Simulation summary

In3AlAg4Mg2Sr2 (No. 8) / HSE06 / computed bandgap 0.0 eV
RbCs3Te2 (No. 115), at a pressure of 0.5 GPa / HSE06 / computed bandgap 2.6 eV
L12 Pt3Cr, under biaxial strain of -1.5% in the (001) plane / HSE06 / total magnetic moment per atom 0.7 μB per atom; vs experiment: unstrained Pt3Cr (Cu3Au type, Pm-3m): saturation moment per atom 0.545 μB (0 K, ordered state)
Sn2GeSi (No. 115), under biaxial strain of -0.5% in the (001) plane / r²SCAN / ε⊥ (normal to the (001) plane) 0.409 %